First-principles data

crystal & case & method & remark & Ga-O bond length (min) [Å] & largest bonded Ga–O distance [Å] & Ga–F bond length to the adsorbate [Å] \\
\hline
amorphous InGaZnO$_4$ with 6.9 OH groups/nm² & surface Ga atom (bonded to 4 O, and to F of the adsorbate; 1.5 Å below the adsorbate-free surface's top heavy atom) beside reacted F2 (split into F (on Ga and Zn) and F (on Ga)), coverage 0.86 per nm² & r2SCAN+rVV10 & one small patch, and a learned potential made the glass; the surface is metastable, as it has a lower form; other products may be lower & 1.88 & 1.93 & 1.97 \\